DFT (r2SCAN) predicts that grain-boundary Ge in bcc W, S3 (112)[11̄0] symmetric tilt boundary (segregation site: most compressed W, boundary area per solute atom = 0.74 nm²) (remark: this method missed its lab check) has a segregation energy from a substitutional site in bulk W (negative if bound) of -0.01 eV.